First-principles data

With r2SCAN+rVV10, we obtain for a free-standing (101) slab of tetragonal (P42/nmc) HfO2 with 3 cation layers (indexed in a 3.6 × 3.6 × 5.2 Å basis, double-sided H2O adsorption, 4 per side per 45 Å² cell) (remark: not checked against measurements; it may have no barrier to the lower form; only metastable) a formation energy relative to monoclinic P21/c bulk and gas-phase H2O at 0 K of -8.6 meV per cation and an E − E_min (E_min: lowest energy found for this film) of 6 meV per cation.
With r2SCAN+rVV10, we obtain for a substrate-free ZrO2 film 4 cation layers thick, cut parallel to the (110) plane of the non-polar Pbcn crystal (indexed in a 5.0 × 5.6 × 5.2 Å basis, double-sided H2O adsorption, 2 per side per 39 Å² cell) (remark: not checked against measurements; the Pbcn crystal isn't quite a minimum; it may have no barrier to the lower form; only metastable) a formation energy relative to monoclinic P21/c bulk and gas-phase H2O at 0 K of 157.8 meV per cation and an E − E_min (E_min: lowest energy found for this film) of 29 meV per cation.
Calculations on a freestanding (-111)-oriented monoclinic Hf0.5Zr0.5O2 (P21/c) thin film with a thickness of 5 cation layers (Hf/Zr in alternate layers, double-sided adsorption, 5 H2O per side, cell area 44 Å²) with LDA on r2SCAN+rVV10 geometries (remark: not checked against measurements) yield a formation energy relative to monoclinic P21/c bulk and gas-phase H2O at 0 K of -344.0 meV per cation.